Task: estimate the rev-vdW-DF2 result for HCOOH(ads) → CHOH(ads) + O(ads) on Mo(321) at a C6H6 precoverage of 1.2 nm⁻² (simulation cell of 1.67 nm² in the surface plane).
Answer: O–C distance in the transition state, breaking bond 1.79 angstrom, magnitude of the TS imaginary frequency with the slab atoms held fixed 501 cm⁻¹, net charge on the adsorbate at the saddle point (Bader partitioning) -1.28 e and zero-point energy correction to the forward activation energy -0.07 eV